Computed values

crystal; symmetry; case; method; remark; result; experimental value
BaAg2SiSe2Te2; Fmm2; -; PET-OMAD-S (machine-learned potential); -; V/N 28.0 A^3/atom; -
CrMnCu6; #123; -; TPSS; not the ground state; "mean density of states in a window of roughly ±0.2 eV centred on EF 0.523 states/eV per atom; spin polarization near EF -46.89 %; maximum local spin moment 3.720 μB"; -
MgV2O5; #63; uniaxial strain ε = +2.4% along [001]; vdW-DF-cx; -; maximum local spin moment 0.991 μB; -
P2SeS2O2; #15; -; r2SCAN+rVV10; -; mean density of states in a window of roughly ±0.4 eV centred on EF 0.207 states/eV per atom; -
PtCo2Ni2Si10; R3m; -; MACE-MPA-0 (machine-learned potential); -; enthalpy of formation -0.43 eV per atom; -
Sr2Mg2ZnIn3Si4; #8; -; DFT (PBEsol); -; enthalpy of formation -0.17 eV per atom; -
CaGeTe2; #123; -; DFT (PBEsol); -; me* 0.12 m0; -
Si3CoPt4; C2/m; -; PBEsol+DMFT; -; calculated VBM–CBM gap 0.00 eV; -
InGa3PSb3; #38; -; r2SCAN meta-GGA; doubtful; imaginary refractive index (589 nm) 1.134; -
NbV7B8; #5; +3% biaxial (001) strain at constant perpendicular cell length; v2-sregTM; -; mean density of states in a window of roughly ±0.4 eV centred on EF 0.393 states/eV per atom; -
BeCd5Se6; P3m1; -; SevenNet-l3i5 (machine-learned potential); -; lowest Γ-point phonon frequency excluding acoustic modes (imaginary reported as negative) 21.47 cm⁻¹; -
manganese aluminum germanide (MnAlGe); #59; +−+− spin arrangement; DFT-LDA; -; magnetization M 0.00 μ_B/atom; MnAlGe (Cu2Sb type, P4/nmm): saturation moment per atom 0.567 μB
Sr2HFBr2; #115; cell parameters taken from Ba2HFBr2; r2SCANh; -; calculated VBM–CBM gap 5.24 eV; -
CH3F2NOS; #2; pressure: 2 GPa; HSE06+D3(BJ); -; calculated VBM–CBM gap 6.82 eV; -
W4Ge3Si5; Cm; +3.6% biaxial strain in the (010) plane; DFT (PBEsol); -; "mean density of states in a window of roughly ±0.4 eV centred on EF 0.229 states/eV per atom; ΔE vs. the undeformed cell 54.18 meV per atom; mean in-plane normal stress in the tension-positive convention 15.76 GPa"; -
CsPdO6Br; #149; +2.25% biaxial (11-20) strain at constant perpendicular cell length; HSE06 hybrid DFT; -; "calculated smallest direct gap 3.103 eV; ΔE vs. the undeformed cell 5.803 meV per atom; mean in-plane normal stress in the tension-positive convention 2.725 GPa"; -
lead(II) oxide (PbO); #64; cell parameters taken from SnO; HSE06@PBE; -; calculated VBM–CBM gap 2.40 eV; unstrained PbO (tetragonal, P4/nmm): band gap 1.9 eV (indirect)
TiNbPt14; #2; -; SevenNet-0 (machine-learned potential); without LO-TO splitting; maximum zone-center phonon frequency (no LO-TO splitting) 170 cm⁻¹; -
Zr2AgNi3In2; #115; -; r2SCAN meta-GGA; -; mean density of states in a window of roughly ±0.2 eV centred on EF 0.632 states/eV per atom; -
BaNdMn2O6; #123; -; DFT (PBEsol); -; V/N 11.4 A^3/atom; -
Hf2FePtSb2; #122; -; DFT (PBEsol); doubtful; me* 1.83 m0; -
CuAg4; #71; -; HSE06 hybrid DFT; -; calculated VBM–CBM gap 0.00 eV; -
Fe6SnSi; R-3m; -; DFT (PBEsol); -; "mean density of states in a window of roughly ±0.2 eV centred on EF 0.727 states/eV per atom; spin polarization near EF -16.04 %; maximum local spin moment 2.491 μB; E_MCA (positive: easy axis, negative: easy plane) 0.027 meV per atom; uniaxial magnetocrystalline anisotropy constant Ku (positive for easy axis) 0.367 MJ/m³; μ_orb of the most magnetic element 0.035 μB"; -
FeTlAl; #107; -; PBEsol+DMFT; -; "maximum long-time d-shell magnetic moment in the paramagnetic phase 0.849 μB; maximum instantaneous local moment of a d shell 1.862 μB; quasiparticle mass enhancement 1/Z 2.406"; -